Computed values

| Crystal | Symmetry | Method | Remark | Result |
|---|---|---|---|---|
| Mg2V2I3Br5 | Cm | HSE06+D3(BJ) | not the ground state | direction-averaged hole mass mh (harmonic mean) 1.840 m₀; isotropic shear modulus μ (Hill approximation) 13.18 GPa; Young's modulus (Voigt–Reuss–Hill average) 33.39 GPa; highest Gamma-point phonon wavenumber of the calculated cell 280.6 cm⁻¹; largest local spin magnetic moment μ_spin 2.708 μ_B; mixing enthalpy with respect to P2/m MgVI₄ and P2/m MgVBr₄ 9.818 meV atom⁻¹ |
| ZnCdSn₂O₆ | R3 | r2SCAN+D3(BJ) | - | direction-averaged hole mass mh (harmonic mean) 2.101 m₀; highest Gamma-point phonon wavenumber of the calculated cell 716.7 cm⁻¹; mixing enthalpy with respect to R3c ZnSnO₃ and R3c CdSnO₃ 15.76 meV atom⁻¹ |
| SnBi₄Se₇ | P3̄m1 | r2SCAN+rVV10 | - | direction-averaged hole mass mh (harmonic mean) 0.304 m₀ |
| CdBe₃S₂Te₂ | Pm | DFT-r2SCAN | - | direction-averaged hole mass mh (harmonic mean) 0.333 m₀ |